## monoclinic ZrO2 (space group P21/c), Cl on O's site next to La on Zr's site, charge +1, spin 1/2, on the O site with 3 Zr at a mean 2.09 Å, about C1 symmetry, nucleus: Zr with 6 O at 2.03 to 2.32 Å and 1 Cl at 2.49 Å, 2.32 Å from the atom with the most spin
HSE06 hybrid DFT results
remark: this charge is never the stable one; the isotropic part is numerically unsure by about 3 MHz; the isotropic part lacks core polarization
A(⁹¹Zr) principal value (smallest in magnitude): 6.98 MHz
⁹¹Zr principal hyperfine coupling constant of intermediate magnitude: 7.77 MHz
A(⁹¹Zr) principal value (largest in magnitude): 8.25 MHz